DFT results

Calculations on Os2Ir7C (P-6m2) with r2SCAN yield a reflectivity at 58.4 nm (TDDFT) of 31.8 %, a reflectivity at 30.4 nm (TDDFT) of 2.59 %, a TDDFT absorption depth at 58.4 nm of 3.6 nm and a TDDFT absorption depth at 30.4 nm of 14.4 nm.